r2SCAN predicts that Li2TeF6 (space group P-31m) has a calculated band gap of 4.57 eV.